DFT results

With LDA, we obtain for IrCuAl2 [#123] a N(E) within ~0.2 eV of E_F of 0.266 states/eV per atom and a mean carrier speed at the Fermi energy of 7.269 10⁵ m/s.
Calculations on the (010) facet of WMoSi4 [#65] (slab thickness = 11.8 Å) with AM05 yield a N(E) within ~0.2 eV of E_F of 0.422 states/eV per atom.
With PBEsol, we obtain for IrPtGeSi [#26] a N(E) within ~0.2 eV of E_F of 0.149 states/eV per atom, a Hill shear modulus of 91.94 GPa and a Hill-averaged Young's modulus of 239.5 GPa.
With PBEsol, we obtain for the (11-20) facet of Tl2VCS [#187] (slab thickness = 6.9 Å) (remark: doubtful) a N(E) within ~0.2 eV of E_F of 0.456 states/eV per atom and an electron spin polarization in an energy window around E_F of 56.92 %.